crystal, system, theory, remark, result
amorphous InGaZnO4 of low density (4.75 g/cm³), "Zn atom (bonded to 4 O at 1.87 to 2.05 Å), defect-free, quenched sample 5", r²SCAN, such values missed their lab check; a learned potential made the glass, ⁶⁷Zn C_Q 26.8 MHz; quadrupolar asymmetry 0.65
amorphous SiO2 surface with an OH density of 4.1 nm⁻², "butylsilane adsorbed, supercell area 1.45 nm², p_gas = 10 Pa", transition-state theory on r2SCAN+rVV10, not checked against measurements; one patch of a glass that a learned potential made; the slab has a lower form, "log10 of the equilibrium fractional coverage by the intact molecule at 250 °C, ignoring reactions -7.2"